C11b NbSi2 (I4/mmm) | PET-OMat-S (machine-learned potential) | formation energy -0.42 eV atom⁻¹ [experimental value: NbSi2 (hexagonal, P6222): formation enthalpy = -138.1 kJ/mol, or -0.4771 eV/atom (298 K)]
Li2MgCdN2 (R3m) | HSE06 hybrid DFT (remark: doubtful: it includes the strain energy of another functional's geometry) | formation energy -0.29 eV atom⁻¹
Ni2Cu2In5Bi (P3m1) | r2SCAN meta-GGA | formation energy -0.02 eV atom⁻¹
ScY6GaN8 (P3m1) | DFT-LDA | formation energy -1.71 eV atom⁻¹
AlGa3Te3Se (Cm) | optB88-vdW (remark: doubtful: it includes the strain energy of another functional's geometry) | formation energy -0.45 eV atom⁻¹
Mg₂O₈P₂Sr (R3̄, no. 148) | r2SCAN meta-GGA | formation energy -2.99 eV atom⁻¹
AlO₂Tl (Ima2, no. 46) | RPA@r²SCAN | formation energy -2.37 eV atom⁻¹
Cl₄P₃SbZn₄ (Cm, no. 8) | GAM (remark: doubtful: it includes the strain energy of another functional's geometry) | formation energy -0.57 eV atom⁻¹